Computed values

crystal  symmetry  system  functional  binding energy with respect to the top of the valence band [eV]
MoInMgO4  Imma, No. 74  O 1s photoelectron line  HSE06 hybrid DFT  528.91